Computed values

DFT (r2SCAN) run on Cu3 Pd3 Ti2 [No. 155] finished: orbital-resolved DOS at EF for Ti 3d (eV⁻¹ per Ti atom) = 0.99, orbital-resolved DOS at EF for Pd 4d (eV⁻¹ per Pd atom) = 0.22, orbital-resolved DOS at EF for Cu 3d (eV⁻¹ per Cu atom) = 0.096
r2SCAN+rVV10 shifted to the HSE06 gap run on Rb2LaScSe4 [P2/m] finished: theoretical blueshift of the absorption onset from the bandgap = 0.42 eV, absorption threshold for vertical transitions at α = 10 μm⁻¹ = 3.24 eV, direct optical absorption coefficient α at λ = 589 nm = 0.00 per μm, limiting efficiency of a 0.5-micrometre-thick solar cell based on the direct absorption spectrum = 5.0 %
DFT (r2SCAN) run on As1 Co1 Ge1 [No. 14] finished: ⟨q_Bader⟩(Co) = -0.01 e, ⟨q_Bader⟩(Ge) = 0.27 e, ⟨q_Bader⟩(As) = -0.26 e
DFT (r2SCAN) run on As1 C1 V2 [No. 194] finished: plasma frequency = 4.03 eV, Fermi velocity vF (rms) = 3.49 ×10⁵ m/s, ρ·λ = 11.7 ×10⁻¹⁶ Ω m², minimum unscreened plasma frequency = 3.72 eV, maximum Drude plasma frequency = 4.58 eV, product of resistivity and electron mean free path along the most favourable axis = 9.35 ×10⁻¹⁶ Ω m²
DFT (r2SCAN) run on MoFe2 Laves phase finished: main component Vzz of the EFG tensor at Mo = -0.94 ×10²¹ V/m², molybdenum electric field gradient (EFG) asymmetry parameter = 0.00, absolute value of the nuclear quadrupole coupling constant of molybdenum = 0.497 MHz, highest ν_NQR(Mo) = 0.149 MHz
DFT (r2SCAN) run on TiFeCo6 [P4/mmm] finished: ε2 at 0.5 eV excluding the intraband (Drude) term = 40, ε2 at 0.75 eV excluding the intraband (Drude) term = 69, ε2 at 1 eV excluding the intraband (Drude) term = 78, ε2 at 1.25 eV excluding the intraband (Drude) term = 37, ε2 at 1.5 eV excluding the intraband (Drude) term = 30, ε2 at 2 eV excluding the intraband (Drude) term = 32
r2SCAN+rVV10 run on Ag1 Sn1 Te3 [No. 12] finished: average Bader volume of Ag = 21.3 Å^3, average Bader volume of Sn = 25.7 Å^3, average Bader volume of Te = 37.1 Å^3
DFT (r2SCAN) run on Cr2 Fe1 Ga1 N1 [No. 123] finished: bulk modulus = 130 GPa
DFT (r2SCAN) run on Ba1 Cu1 Ga5 Pt1 [No. 44] finished: volume = 19 A^3/atom
DFT (r2SCAN) run on Pd1 V5 [No. 65] finished: ⟨q_Bader⟩(V) = 0.29 e, ⟨q_Bader⟩(Pd) = -1.46 e
DFT (r2SCAN) run on Pt8 Zn1 [No. 139] (remark: metallic, and in good metals electrons carry most of the heat) finished: bulk-to-shear modulus ratio = 3.27, vl = 4.26 km s⁻¹, S-wave velocity VS = 1.99 km s⁻¹, vm = 2.24 km s⁻¹, TD = 270 K, minimum phonon thermal conductivity = 0.75 W/mK
DFT (r2SCAN) run on Ti2MnCoRh2Ga2 [P-4m2] finished: 11 component of the elastic stiffness tensor in Voigt notation = 287 GPa, 12 component of the elastic stiffness tensor in Voigt notation = 67.8 GPa, 13 component of the elastic stiffness tensor in Voigt notation = 143 GPa, 33 component of the elastic stiffness tensor in Voigt notation = 185 GPa, 44 component of the elastic stiffness tensor in Voigt notation = 112 GPa, 66 component of the elastic stiffness tensor in Voigt notation = 42.3 GPa